Computed values

We ran PBE0-D3(BJ)/SMD//B3LYP-D4 on the cleavage of the Si–O bond in the Al silicate model cluster Si(OH)3-OAl(OH)2(H2O) by aqueous HF2⁻ (3 further explicit waters, etchant at 1 mol/L, associative path) (remark: this method missed its lab check; the change with temperature is unreliable; the metal has fewer neighbors than in many solids, so may react far more easily than its film; the metal may hold too few waters; forms with a further bridge, which can be much lower, were left out) and found that its log₁₀(k_TST/s⁻¹) per bond (80 °C, [etchant] = 1 M) is 4.7.
We ran PBE0-D3(BJ)/SMD//B3LYP-D4 on the aqueous cleavage of the Si-O bond of Si(C(CH3)3)(CH3)2-OSiH3 (a cluster model of a silylated oxide or low-k film) by acid hydrolysis with H3O⁺ (3 further explicit waters, etchant at 1 mol/L, direct path with no adduct) (remark: this method missed its lab check; the change with temperature is unreliable; probably too high, as the hydronium must stay beside the bond) and found that its log₁₀(k_TST/s⁻¹) per bond (80 °C, [etchant] = 1 M) is -5.9 and its log₁₀(k_TST/s⁻¹) per bond (160 °C, [etchant] = 1 M) is -4.1.
When wet-chemical oxidation of the Ge-Ge bond in the germanium model cluster Ge(GeH3)2(OH)-GeH3 by aqueous H2O2 containing NH3 (3 further explicit waters, etchant at 1 mol/L, its parts already together, multistep oxidation) is calculated with PBE0-D3(BJ)/SMD//B3LYP-D4 (remark: this method missed its lab check; the change with temperature is unreliable; ωB97M-V's barriers for Ge and SiGe are far above those from measured etch rates), the log10 of the reaction rate per bond in 1/s from the Eyring equation at 80 °C with the preassociated etchant complex at 1 M is -2.8.
When the aqueous oxidation of the Si-P bond of SiH2(OH)-PH2 (a cluster model of phosphorus-doped silicon) by H2O2 with F⁻ (3 further explicit waters, etchant at 1 mol/L, its parts already together, multistep oxidation) is calculated with r²SCAN-D4/SMD//B3LYP-D4 (remark: this method missed its lab check; the change with temperature is unreliable), the log10 of the reaction rate per bond in 1/s from the Eyring equation at 80 °C with the preassociated etchant complex at 1 M is 4.4.
When the aqueous cleavage of the Ge-Si bond of GeH3-SiH3 (a cluster model of SiGe) by HF with H3O⁺ (3 further explicit waters, etchant at 1 mol/L, its parts already together, direct path with no adduct) is calculated with LC-ωPBE-D3(BJ)/SMD//B3LYP-D4 (remark: this method missed its lab check; the change with temperature is unreliable; ωB97M-V's barriers for Ge and SiGe are far above those from measured etch rates), the log10 of the reaction rate per bond in 1/s from the Eyring equation at 80 °C with the preassociated etchant complex at 1 M is -17.9.
We ran PBE0-D3(BJ)/SMD//B3LYP-D4 on the aqueous cleavage of the Ga-N bond of Ga(OH)F(H2O)-NHGa(OH)2(H2O) (a cluster model of GaN) by HCl (3 further explicit waters, etchant at 1 mol/L, its parts already together, a path on which the metal first binds the new group) (remark: this method missed its lab check; the change with temperature is unreliable; the metal has fewer neighbors than in many solids, so may react far more easily than its film; the metal may hold too few waters; ωB97M-V's barriers on metals are below measured ones; forms with a further bridge, which can be much lower, were left out) and found that its log10 of the reaction rate per bond in 1/s from the Eyring equation at 80 °C with the preassociated etchant complex at 1 M is 3.9.
We ran PBE0-D3(BJ)/SMD//B3LYP-D4 on the aqueous cleavage of the Sn-O bond of Sn(OH)3-OZn(OH)(H2O)2 (a cluster model of an oxide of In, Ga, Zn or Sn, such as IGZO or ITO) by oxalic acid (3 further explicit waters, etchant at 1 mol/L, a path on which the metal first binds the new group) (remark: this method missed its lab check; the change with temperature is unreliable; the metal has fewer neighbors than in many solids, so may react far more easily than its film; the metal may hold too few waters; ωB97M-V's barriers on metals are below measured ones; forms with a further bridge, which can be much lower, were left out) and found that its log₁₀(k_TST/s⁻¹) per bond (80 °C, [etchant] = 1 M) is 0.3.
We ran PBE0-D3(BJ)/SMD//B3LYP-D4 on HF2⁻ attack in water that cleaves the Ge–O bond of Ge(OH)F2-OSiH3 (a molecular model of SiGe oxide) (3 further explicit waters, etchant at 1 mol/L, associative path) (remark: this method missed its lab check; the change with temperature is unreliable) and found that its log₁₀(k_TST/s⁻¹) per bond (80 °C, [etchant] = 1 M) is 6.7.